Computed values

HfTiN2 (R-3m) was studied in r²SCAN+rVV10, for its lowest face, where its surface energy equals 1.86 J/m² and its work function equals 2.45 eV.
Within r²SCAN, for its lowest face, TiNb4In (Cmmm) is found to have a surface energy of 1.74 J/m² and a work function of 4.44 eV.
Sc3RuC4 (Immm) was studied in r²SCAN, for its lowest face, where its surface energy equals 1.69 J/m² and its work function equals 3.49 eV.
Within r²SCAN, for its lowest face, Ti3SnN2 (P63/mmc) is found to have a surface energy of 1.30 J/m² and a work function of 3.50 eV.
Within r²SCAN+rVV10, for its lowest face, Cs2SiAs2 (Ibam) is found to have a surface energy of 0.20 J/m² and an ionisation energy of the face of 2.13 eV.
Within r²SCAN, for its lowest face, Co21B6Sb2 (Fm-3m) is found to have a surface energy of 1.97 J/m² and a work function of 4.65 eV.
YGeO (P4/nmm) was studied in r²SCAN, for its lowest face, where its surface energy equals 0.76 J/m² and its work function equals 3.79 eV.
Within r²SCAN+rVV10, for its lowest face, HoCoGa3Ge (I4mm) is found to have a surface energy of 1.07 J/m² and a work function of 3.46 eV.
zinc-blende InSb (F-43m) was studied in r²SCAN+rVV10, for its lowest face, where its surface energy equals 0.55 J/m² and its ionisation energy of the face equals 4.73 eV.
Ba4Pd3Cu (Pmm2) was studied in r²SCAN, for its lowest face, where its surface energy equals 0.30 J/m² and its work function equals 2.00 eV.
Within r²SCAN+rVV10, for its lowest face, Nb2C (niobium subcarbide) (P-3m1) is found to have a surface energy of 2.75 J/m² and a work function of 4.42 eV.
Within r²SCAN+rVV10, for its lowest face, CsNa5Te3 (Cmcm) is found to have a surface energy of 0.27 J/m² and an ionisation energy of the face of 3.83 eV.
Within r²SCAN+rVV10, for its lowest face, Zr3AsTe3 (P3m1) is found to have a surface energy of 0.19 J/m² and a work function of 5.10 eV.
Within r²SCAN+rVV10, for its lowest face, Mn5Ge (Cmmm) is found to have a surface energy of 1.66 J/m² and a work function of 4.45 eV.
Within r²SCAN, for its lowest face, CdZnTe2 (P-4m2) is found to have a surface energy of 0.28 J/m² and an ionisation energy of the face of 5.46 eV.
Ba2WO5 (Pnma) was studied in r²SCAN, for its lowest face, where its surface energy equals 0.48 J/m² and its ionisation energy of the face equals 3.92 eV.